Simulation summary

According to LAK + Boltzmann transport, single Ti adsorbate per surface cell on the (110) surface of CsCl-type RuAl (101 Å² surface cell) (remark: the same calculation in r2SCAN missed its lab check on pure metals) has a diffuseness 1 - p of electron scattering (share of drift momentum lost, 0 if specular) of 0.599, an added resistivity times thickness per surface of a thick film (averaged over current directions) of 6.56 μΩ cm nm, an added resistivity times thickness per surface of a thick film (current along [001]) of 2.17 μΩ cm nm, an added resistivity times thickness per surface of a thick film (current along [1-10]) of 10.97 μΩ cm nm, a diffuse-scattering cross-section per defect of 19.2 Å² and a rise in resistivity times thickness over the clean surface's, scaled to one defect per nm² of 2.11 μΩ cm nm.
According to PBEsol + Boltzmann transport, O/Cu(100) (fcc) with one O adatom per cell (102 Å² surface cell) (remark: the same calculation in r2SCAN missed its lab check) has a diffuseness 1 - p of electron scattering (share of drift momentum lost, 0 if specular) of 0.371, an added resistivity times thickness per surface of a thick film of 4.25 μΩ cm nm, a diffuse-scattering cross-section per defect of 37.3 Å² and a rise in resistivity times thickness over the clean surface's, scaled to one defect per nm² of 4.28 μΩ cm nm.
At the LAK + Boltzmann transport level, H-covered NiAl(110) (CsCl structure type), 7.5 H atoms nm⁻², random deposition followed by annealing (mean of 2 samples, 93 Å² surface cell) (remark: the same calculation in r2SCAN missed its lab check on pure metals; the samples are probably one ordered structure) shows a diffuseness 1 - p of electron scattering (share of drift momentum lost, 0 if specular) of 0.786, an added resistivity times thickness per surface of a thick film (averaged over current directions) of 10.94 μΩ cm nm, an added resistivity times thickness per surface of a thick film (current along [001]) of 7.85 μΩ cm nm and an added resistivity times thickness per surface of a thick film (current along [1-10]) of 14.03 μΩ cm nm.
At the PBEsol + Boltzmann transport level, C54 TiSi2(001) with 8.3 F atoms per nm², deposited at random and annealed (mean of 2 samples, 157 Å² surface cell, with a the shortest axis and c the longest) (remark: the same calculation in r2SCAN missed its lab check on pure metals; the bare face reconstructs in this cell) shows a diffuseness 1 - p of electron scattering (share of drift momentum lost, 0 if specular) of 0.581, an added resistivity times thickness per surface of a thick film (averaged over current directions) of 9.58 μΩ cm nm, an added resistivity times thickness per surface of a thick film (current along [100]) of 10.49 μΩ cm nm and an added resistivity times thickness per surface of a thick film (current along [010]) of 8.67 μΩ cm nm.
At the LAK + Boltzmann transport level, thin melt-quenched Ta cap on face-centered cubic Ir(100) (layer of 26 atoms per nm², mean of 2 samples, 118 Å² surface cell) (remark: the same calculation in r2SCAN missed its lab check; a learned potential made the layer; so thin a layer can crystallize, which makes the result depend on the cell; the samples are probably one ordered structure) shows a diffuseness 1 - p of electron scattering (share of drift momentum lost, 0 if specular) of 0.586 and an added resistivity times thickness per surface of a thick film of 4.40 μΩ cm nm.
At the LAK + Boltzmann transport level, hcp Ru(11-20) with one adsorbed H atom per cell (80 Å² surface cell) (remark: the same calculation in r2SCAN missed its lab check) shows a diffuseness 1 - p of electron scattering (share of drift momentum lost, 0 if specular) of 0.705, an added resistivity times thickness per surface of a thick film (averaged over current directions) of 5.41 μΩ cm nm, an added resistivity times thickness per surface of a thick film (current along [0001]) of 2.79 μΩ cm nm, an added resistivity times thickness per surface of a thick film (current along [1-100]) of 8.03 μΩ cm nm, a diffuse-scattering cross-section per defect of 4.7 Å² and a rise in resistivity times thickness over the clean surface's, scaled to one defect per nm² of 0.36 μΩ cm nm.
At the PBEsol + Boltzmann transport level, Al-terminated θ-CuAl2(100) with a flat, clean surface (cut with its top layer 1.09 Å above the next (Al) layer, 115 Å² surface cell) (remark: the same calculation in r2SCAN missed its lab check on pure metals; the bare face reconstructs in this cell) shows a diffuseness 1 - p of electron scattering (share of drift momentum lost, 0 if specular) of 0.465, an added resistivity times thickness per surface of a thick film (averaged over current directions) of 6.57 μΩ cm nm, an added resistivity times thickness per surface of a thick film (current along [001]) of 5.17 μΩ cm nm, an added resistivity times thickness per surface of a thick film (current along [010]) of 7.94 μΩ cm nm, a diffuseness 1 - p of electron scattering (share of drift momentum lost, 0 if specular) (before relaxation) of 0.356 and an added resistivity times thickness per surface of a thick film (if it were fully diffuse) of 14.14 μΩ cm nm.
At the LAK + Boltzmann transport level, hcp Ru(10-10) under a thin melt-quenched Al2O3 layer (layer of 49 atoms per nm², mean of 2 samples, cut with its top layer 0.78 Å above the next, 92 Å² surface cell) (remark: the same calculation in r2SCAN missed its lab check; a learned potential made the layer) shows a diffuseness 1 - p of electron scattering (share of drift momentum lost, 0 if specular) of 0.818, an added resistivity times thickness per surface of a thick film (averaged over current directions) of 5.53 μΩ cm nm, an added resistivity times thickness per surface of a thick film (current along [1-210]) of 7.16 μΩ cm nm and an added resistivity times thickness per surface of a thick film (current along [0001]) of 3.90 μΩ cm nm.
At the r2SCAN + Boltzmann transport level, Pmmn Cu3Al(100) with one adsorbed Cl atom per cell (92 Å² surface cell, with the a axis shorter than b) (remark: this method missed its lab check on pure metals) shows a diffuseness 1 - p of electron scattering (share of drift momentum lost, 0 if specular) of 0.329, an added resistivity times thickness per surface of a thick film (averaged over current directions) of 5.50 μΩ cm nm, an added resistivity times thickness per surface of a thick film (current along [001]) of 4.65 μΩ cm nm, an added resistivity times thickness per surface of a thick film (current along [010]) of 6.36 μΩ cm nm, a diffuse-scattering cross-section per defect of 20.6 Å² and a rise in resistivity times thickness over the clean surface's, scaled to one defect per nm² of 3.44 μΩ cm nm.
According to r2SCAN + Boltzmann transport, rough Rh(100) (fcc, 0.75 ML self-adatoms, random lattice sites) (mean of 2 samples, 116 Å² surface cell) (remark: this method missed its lab check) has a diffuseness 1 - p of electron scattering (share of drift momentum lost, 0 if specular) of 0.855 and an added resistivity times thickness per surface of a thick film of 5.69 μΩ cm nm.
According to PBEsol + Boltzmann transport, hcp Ru(10-10) roughened by 0.5 monolayer of its own atoms on random lattice sites and then under a thin melt-quenched RuO2 layer (layer of 42 atoms per nm², mean of 2 samples, cut with its top layer 0.78 Å above the next, 92 Å² surface cell) (remark: the same calculation in r2SCAN missed its lab check; a learned potential made the layer) has a diffuseness 1 - p of electron scattering (share of drift momentum lost, 0 if specular) of 0.821, an added resistivity times thickness per surface of a thick film (averaged over current directions) of 5.57 μΩ cm nm, an added resistivity times thickness per surface of a thick film (current along [1-210]) of 7.64 μΩ cm nm and an added resistivity times thickness per surface of a thick film (current along [0001]) of 3.50 μΩ cm nm.
At the PBEsol + Boltzmann transport level, single Cl adsorbate per surface cell on the (110) surface of CsCl-type OsAl (102 Å² surface cell) (remark: the same calculation in r2SCAN missed its lab check on pure metals; the bare face reconstructs in this cell) shows a diffuseness 1 - p of electron scattering (share of drift momentum lost, 0 if specular) of 0.680, an added resistivity times thickness per surface of a thick film (averaged over current directions) of 7.38 μΩ cm nm, an added resistivity times thickness per surface of a thick film (current along [001]) of 3.38 μΩ cm nm, an added resistivity times thickness per surface of a thick film (current along [1-10]) of 11.41 μΩ cm nm, a diffuse-scattering cross-section per defect of 10.4 Å² and a rise in resistivity times thickness over the clean surface's, scaled to one defect per nm² of 1.13 μΩ cm nm.